{"formula": "NiSi(010) (clean surface, Pnma indexing, b = shortest axis)", "case": "surface Ni atom (bonded to 4 Si, and to Br of the adsorbate; 0.2 Å above the adsorbate-free surface's top heavy atom) beside intact adsorbed HBr, surface coverage 0.89 nm⁻²", "xc": "r2SCAN ΔSCF on r2SCAN+rVV10 geometries", "remark": "its lab check passed, but had no case like this; the thin slab distorts; the surface is metastable, as it has a lower form; at best metastable, as a reacted form is lower", "binding energy offset of the nickel 2p3/2 photoemission peak from the substrate's own peak [eV]": -0.86, "Ni 2p3/2 initial-state shift vs. the substrate line [eV]": -0.86, "final-state (screening) contribution to the Ni 2p3/2 binding energy shift from the substrate line [eV]": 0.00}